According to B3LYP-D4/C-PCM, the second transition state in the aqueous cleavage of the Si-B bond of Si(OH)3-BH3⁻ (a cluster model of boron-doped silicon) by HF (3 further explicit waters, etchant at 1 mol/L, direct path with no adduct; at this point: Si-F forms and Si-B breaks) has a Si–B distance to the leaving group of 2.606 Å, an imaginary frequency magnitude of 167 cm^-1, a bond-forming Si–F distance of 2.456 Å and an angle θ between the incipient bond and the bond to the leaving group (LG) of 174 °.
At the B3LYP-D4/C-PCM level, the transition state in the aqueous oxidation of the Si-B bond of SiH2(OH)-BH3⁻ (a cluster model of boron-doped silicon) by H2O2 (3 further explicit waters, etchant at 1 mol/L, one-step oxidation; at this point: Si-O forms, B-O forms, Si-B breaks, O-O breaks and H transfer) shows a Si–B distance to the leaving group of 2.094 Å, an imaginary frequency magnitude of 606 cm^-1, a bond-forming Si–O distance of 2.187 Å and an angle θ between the incipient bond and the bond to the leaving group (LG) of 71 °.